Computed values

[TM] Zn₆Pd₃ZrHf₂ (Imm2, orthorhombic): calculated bandgap = 0.00 eV
[AM05] LiCd2GaTe4 (I-42m), at 6 GPa: V/N = 28.1 Å³ per atom
[r2SCAN] LuC3O6H3 (R3m): density ρ = 4.345 g/cm3, ⟨d_NN⟩ = 1.264 angstrom, length of lattice vector a = 10.24 angstrom, cell parameter along the c axis = 3.912 angstrom, average Lu-site bond length (9 nearest neighbors) = 2.408 angstrom
[HISS] GaRhS (Pmn2₁, orthorhombic), uniaxially strained by -1% along [010]: calculated minimum direct band gap = 1.291 eV, strain energy E_s = 1.068 meV atom⁻¹, tension-positive uniaxial stress = -2.115 GPa